Calculated properties

We ran rev-vdW-DF2//r2SCAN+rVV10 on the reaction N-InMe2* + N2H4 → N-InMe(NHNH2)* + CH4 (co-reactant's ligand exchange; following N-H* + InMe3 → N-InMe2* + CH4; the grafted In is bonded to one N and two NH2 of the surface) on β-Si3N4(0001) with NH2 at 6.0 × 10¹⁴ cm⁻² and NH at 6.0 × 10¹⁴ cm⁻² (1.50 nm² surface cell) (remark: not checked against measurements; includes a rearrangement of the surface; other bonds change too) and found that its adsorption energy before reaction (negative if bound) is -0.76 eV.
We ran HSE06-D3(BJ)//r2SCAN+rVV10 on the reaction MgCp2 → Mg(C5H5)* + C5H5* (dissociative adsorption) on clean m-HfO2(-111) (1.31 nm² surface cell) (remark: not checked against measurements) and found that its adsorption energy before reaction (negative if bound) is -1.14 eV, its reaction energy (from the separated reactants to the product) is -2.27 eV and its reaction energy (from the separated reactants to the product, at the best site found) is -2.53 eV.
When the reaction H2(g) + Cl* → H* + HCl(g) (exchange with a surface group; the molecule's H atom bonds to the surface group's Cl atom, and the rest of the molecule stays on the surface) at a surface Al atom on otherwise clean (110)-oriented AlSb surface (neighbouring Sb site occupied by H, cell area 1.61 nm²) is calculated with HSE06-D3(BJ)//r2SCAN+rVV10 (remark: not checked against measurements; that state lies past the path's highest saddle), the adsorption energy before reaction (negative if bound) is -0.16 eV.
We ran r2SCAN+rVV10 on the etch step (*Si)2(*SiCl)SiCl + CF3(g) → (*Si)2SiCl(CF3) + *SiCl• (CF3• breaking the Si-Si dimer bond) on silicon (100) surface in the 2×1 reconstruction with one chlorine atom at each end of every dimer (1.18 nm² supercell) (remark: not checked against measurements) and found that its adsorption energy before reaction (negative if bound) is -0.18 eV and its reaction energy (from the separated reactants to the product) is -0.28 eV.